NiCuAl₄ (P3m1, trigonal); PET-OMat-S (machine-learned potential); Hill shear modulus: 40.11 GPa; E_VRH: 106.8 GPa; second-order elastic constant C11: 142.5 GPa; second-order elastic constant C12: 75.69 GPa; second-order elastic constant C13: 81.84 GPa; second-order elastic constant C33: 204.3 GPa